Crystal; Space group; System; Theory; Result
(11-20) rhombohedral Cu3TaTe3Se surface; R3m; top layer Te, then half a plane of Cu and CuTaTeSe; r2SCAN+rVV10; directionally averaged tensile surface stress 0.2 N/m
rhombohedral Sr3InRhO6; R-3c; N-on-O substitution; DD-RSH-CAM; "E(+1/0) - E_VBM 0.65 eV; E_CBM - E(+1/0) 3.95 eV; E(0/−1) - E_VBM 2.64 eV; E_CBM - E(0/−1) 1.96 eV"